DFT results

- SrAgPO4 in Cmcm: r2SCAN+D4 harmonic average of the effective mass of holes over crystal directions 1.497 mₑ, maximum zone-centre phonon frequency ω_max of the modelled cell 1065 1/cm